{"formula": "(100) beta-NdIr2Si2 surface", "xc": "r2SCAN", "WF [eV]": 4.2}
{"formula": "Sr2HfZrS6", "sg": "P2_1/c", "xc": "r2SCAN", "bulk elastic modulus [GPa]": 77}
{"formula": "Be2SeS", "sg": "I-42d", "xc": "r2SCAN", "atomic volume [Å3/atom]": 16}
{"formula": "BiGa2AsO6", "sg": "R3", "xc": "r2SCAN", "calculated density [g/cm³]": 6.05, "decomposition energy (negative if stable) [meV/atom]": 56, "cohesive energy [eV/atom]": 4.45}
{"formula": "BiTeSe", "sg": "C2/m", "case": "gap: HSE06, wavelength: 589, thickness: 500", "xc": "HSE06 (with r2SCAN's spin-orbit coupling added)", "theoretical band-gap energy (incl. SOC) [eV]": 0.53, "theoretical direct–fundamental bandgap difference ΔE_g with spin-orbit coupling (SOC) [eV]": 0.02}
{"formula": "disodium metasilicate", "sg": "Cmc2_1", "xc": "r2SCAN", "calculated density [g/cm³]": 2.67, "decomposition energy (negative if stable) [meV/atom]": -47, "cohesive energy [eV/atom]": 5.11, "measured": "density = 2.614 g/cm³"}
{"formula": "CsBaSr2Ge4", "sg": "Pmmn", "xc": "r2SCAN", "calculated density [g/cm³]": 4.71, "decomposition energy (negative if stable) [meV/atom]": 40, "cohesive energy [eV/atom]": 3.31, "DOS(E_F) [per eV per atom]": 0.30}
{"formula": "BaSc2Se4", "sg": "Pnma", "case": "neutral V_Se", "xc": "r2SCAN+rVV10", "net moment change per monovacancy (ΔM_vac) [μB]": 1.08}
{"formula": "(221) LaPd3S4 surface", "sg": "Pm-3n", "xc": "LDA", "surface energy per unit area [J/m2]": 1.0}
{"formula": "CsLuAu2Sb2", "sg": "P63/mmc", "xc": "r2SCAN", "bulk elastic modulus [GPa]": 45}
{"formula": "NaSr5GeSe5", "sg": "Pm", "xc": "r2SCANh", "atomic volume [Å3/atom]": 30}
{"formula": "KSc4O6", "sg": "P2_1/m", "xc": "r2SCAN", "formation energy [eV/atom]": -3.4}
{"formula": "Pb3ZrTi2O9", "sg": "Pmm2", "xc": "r2SCAN", "atomic volume [Å3/atom]": 14}
{"formula": "Ni5Zn3Ga2", "sg": "C2/m", "xc": "r2SCAN", "shear modulus μ [GPa]": 63, "Young's modulus [GPa]": 169}
{"formula": "Cd4GeSi3SbAs7", "sg": "P1", "xc": "r2SCAN+rVV10", "shear modulus μ [GPa]": 32, "Young's modulus [GPa]": 82}
{"formula": "Ag2CdSiTe3Se", "sg": "Cm", "case": "neutral V_Se, under selenium-rich conditions", "xc": "r2SCAN+rVV10", "formation energy E_f [eV]": 2.1}